According to GGA-PBE, Al at the Si position (site 1 of 2) in alpha-Si3N4 (substituted fraction x = 1/12) (remark: doubtful) has a total spin magnetic moment of the cell of 0.499 μB and a max. atomic spin moment ms of 0.106 μB.
At the r²SCAN level, matteuccite (NaH3SO5) shows an E_f of -1.45 eV atom⁻¹. Experiment gives NaH3SO5 (Cc) a formation enthalpy of -339.2 kcal/mol, or -1.471 eV/atom (monoclinic).
At the GGA-PBE level, GaAlSbAs (No. 6) shows a Voigt–Reuss–Hill shear modulus of 32.46 GPa, an aggregate Young's modulus Y (VRH) of 80.98 GPa, an ω_max(Γ) of the simulation cell of 333.6 cm⁻¹, an enthalpy of mixing ΔH_mix from the R3m end members GaAlSb2 and GaAlAs2 of 32.65 meV/atom, a VRH Poisson's ratio of 0.247 and a Vickers hardness (empirical model) of 4.901 GPa.
According to GGA-PBE, the (110) surface of B1 NaCl (thickness t = 4.0 Å) has an IP of 6.49 eV. As measured, NaCl (Fm-3m) has an ionisation energy of 8.54 eV (photoelectric threshold).